compound; symmetry; system; theory; remark; substitutional energy [eV]
Ta3Nb13; Amm2; W substituting for Ta (next to 6 Nb and 2 Ta), 1 in 6; r2SCAN+SOC; doubtful: it includes the strain energy of another functional's geometry; -0.08
In₅P₃S₃; Pm; Pb substituting for In (next to 1 P and 3 S), substituted fraction x = 1/15; vdW-DF2; doubtful: it includes the strain energy of another functional's geometry; 1.05